Calculated properties

| compound | case | functional | remark | difference of the Hf 4f binding energy from that of gaseous HfF4 (the solid's counted from the Fermi level, and the gas's from the vacuum level) [eV] |
|---|---|---|---|---|
| amorphous HfO2 film with TiN(001) top and bottom electrodes | Hf atom (bonded to 7 O at 2.08 to 2.83 Å; 2.3 Å from the defect's centre; 3.0 Å into the amorphous HfO2 from the electrode's outer plane) at an O vacancy (4.3 Å into the amorphous HfO2 from the electrode's outer plane) in a stack | LAK ΔSCF on r2SCAN geometries | atoms' shifts narrowly missed their lab check; one small model of the interface; the stack has a lower, rebuilt form; a final state screened by an electron from the metal, up to 1 eV under the poorly screened one; the oxide's binding energies are probably too high | -7.96 |